DFT results

| Crystal | Symmetry | Functional | Result | experimental value |
|---|---|---|---|---|
| tetragonal Mn₃Pt₅Cu₂ | P4/m, tetragonal | DFT (r2SCAN) | density 14.81 g/cm³; cohesive energy 5.13 eV/atom; states at Fermi level 0.354 per eV per atom | - |
| hexagonal KNbSe₂ | P6₃/mmc, hexagonal | r2SCAN+rVV10 | density 5.32 g/cm³; energy above competing phases 6 meV/atom; cohesive energy 4.46 eV/atom | - |
| Sr3Ga4O9 | P-1 | DFT (r2SCAN) | density 4.70 g/cm³; energy above competing phases -9 meV/atom; cohesive energy 5.19 eV/atom | - |
| rhombohedral Na₂CaMnCl₆ | R3̄, rhombohedral | r2SCAN+U | density 2.36 g/cm³; energy above competing phases 13 meV/atom | - |
| RbCuSe | Cmcm | DFT (r2SCAN) | density 4.12 g/cm³; energy above competing phases 60 meV/atom; cohesive energy 3.16 eV/atom | - |
| SnCl2 | P31m | r2SCAN+rVV10 | density 4.04 g/cm³; energy above competing phases 31 meV/atom; cohesive energy 3.19 eV/atom | SnCl2 (Pnma): density = 3.9 g/cm³ (298 K), cohesive energy = 870.6 kJ/mol, or 3.008 eV per atom (atomisation enthalpy at 298 K) |
| tetragonal PuAu₂Si₂ | I4/mmm, tetragonal | DFT (r2SCAN) | density 12.33 g/cm³; energy above competing phases -109 meV/atom; cohesive energy 4.41 eV/atom; states at Fermi level 0.67 per eV per atom | - |
| triclinic CsMnAu₅Zn₂ | P1, triclinic | DFT (r2SCAN) | density 10.56 g/cm³; cohesive energy 2.91 eV/atom; states at Fermi level 0.28 per eV per atom | - |